Computed values

Q: What does PBEsol give for tin replacing carbon (Sn_C) in 4H-SiC (4H, C(h) site, q = +1, S = 1/2) (remark: rough, as its electronic state depends on the k-points; sensitive to a small gap between the defect's levels)?
A: The Sn–Si stretching force constant for the nearest Si atom is 16.5 eV/Å², the bond-stretching force constant between tin and its 2nd closest silicon atom is 14.7 eV/Å² and the spring constant for stretching between tin and the 3rd to 4th closest silicon atoms is 13.8 eV/Å².